DFT results

When Ba<sub>3</sub>SrPt<sub>4</sub>Te<sub>4</sub> (C2/m, #12) is calculated with GGA-PBEsol, the shear modulus (Hill average) is 27.66 GPa, the Young's modulus (Hill average) is 72.73 GPa, the highest zone-centre vibration of the computed cell is 170.2 cm⁻¹, the energy of mixing from BaPtTe and SrPtTe in the P63/mmc structure is 3.790 meV/atom, the Poisson's ratio (Hill average) is 0.315 and the longitudinal speed of sound in a polycrystal is 3.373 km/s.